* pristine RuAl(110), surface Ru atom (bonded to H, 6 Al and 4 Ru, and to C and In of the adsorbate; 0.2 Å above the adsorbate-free surface's top heavy atom; one of 2 alike) beside intact adsorbed InMe3, 1.00 nm⁻² coverage: r2SCAN+rVV10 (remark: at best metastable, as a reacted form is lower) Ru–In bond length to the adsorbate 3.00 Å